Calculated properties

crystal, symmetry, system, method, atomic volume [Å^3/atom]
Mg2CdZnO4, "P3m1, No. 156", +2.4% (11-20) biaxial strain, LDA, 13
SnSiO4, "Cmmm, No. 65", -4.5% (100) biaxial strain, PBEsol, 9
Li5NaCl6, "C2/m, No. 12", -, PET-MAD-S 1.6 (machine-learned potential), 18
RuCo3Si8, "C2/m, No. 12", 4.5 GPa, PBEsol, 13